formula & system & functional & result \\
\hline
clean Si0.5Ge0.5(100)-p(2×2) surface with buckled dimers & recoil ejection of Ge from the surface, kick along the outward normal to the Ge atom, which has 1 Ge-Ge and 2 Ge-Si bonds to the surface and lies 0.01 Å below the highest atom, 1.22 nm² cell at 0 K, one trajectory after a recoil of 7.778 eV & r2SCAN molecular dynamics & outward z-displacement of Ge at time 130.33 fs 3.54 angstrom; outward z-displacement of Ge at time 170.08 fs 4.04 angstrom \\
bare Ge(100) p(2x2) slab with tilted dimers & recoil ejection of Ge from the surface, kick along the outward normal to the Ge atom, which has 3 Ge-Ge bonds to the surface and is outermost, 1.28 nm² cell at 0 K, one trajectory after a recoil of 6.674 eV & r2SCAN molecular dynamics & outward z-displacement of Ge at time 13.92 fs 0.57 angstrom; outward z-displacement of Ge at time 25.88 fs 1.02 angstrom; outward z-displacement of Ge at time 42.75 fs 1.55 angstrom; outward z-displacement of Ge at time 63.22 fs 2.07 angstrom; outward z-displacement of Ge at time 82.89 fs 2.51 angstrom; outward z-displacement of Ge at time 109.53 fs 3.01 angstrom \\